rhombohedral CsLaS2 [R-3m, No. 166], Cl-for-S substitution, sublattice concentration 1/14; LAK (remark: doubtful: it includes the strain energy of another functional's geometry); ΔE_sub 0.3 eV